Calculated properties

| formula | symmetry | case | experiment | functional | remark | result |
|---|---|---|---|---|---|---|
| Ba4Si3GeO12 | P1 | - | - | PBEsol | - | hole eff. mass (directional harmonic avg.) 3.662 m0; Voigt–Reuss–Hill shear modulus 29.00 GPa; modulus of elasticity (Hill average) 74.71 GPa; frequency of the highest optical mode at Γ in the computed cell 993.6 1/cm; excess enthalpy over a mechanical mixture of P212121 BaSiO3 and P212121 BaGeO3 2.144 meV/atom; νH 0.288 |
| MgO | P42/mnm | -1% [110] uniaxial strain | unstrained MgO (Fm-3m): refractive index = 1.73 (at 589 nm) | HSE06+BSE | - | refractive index at 589 nm including excitonic effects 1.818 |
| LiAg2SbS4 | I-4 | -1% uniaxial strain along [110] | - | HSE06 | without LO-TO splitting | highest phonon wavenumber at q = 0 (without LO–TO splitting) 369 1/cm |
| Ti4GaSn | P-6m2 | -4.5% (11-20) biaxial strain | - | r2SCAN+SOC | - | density of states N(E) averaged over approximately EF ± 0.2 eV 0.851 states/eV per atom; strain energy 60.10 meV/atom; mean in-plane normal stress in the tension-positive convention -13.90 GPa |